DFT results

crystal, space group, functional, result
Cs2LiScCl6, "P-3m1, No. 164", LDA (VWN), calculated minimum direct energy gap 3.766 eV
ordered PbGeSe0.5Te1.5, "R-3m, No. 166", HSE06, calculated minimum direct energy gap 0.610 eV; hole eff. mass (directional harmonic avg.) 0.086 m_e